{"formula": "SbBN₂", "sg": "Cm", "case": "constrained to the AlBN₂ lattice", "xc": "rVV10", "remark": "doubtful: the result may have an error that comes from the set-up or the analysis", "average first-shell bond length around the Sb site [angstrom]": 2.152}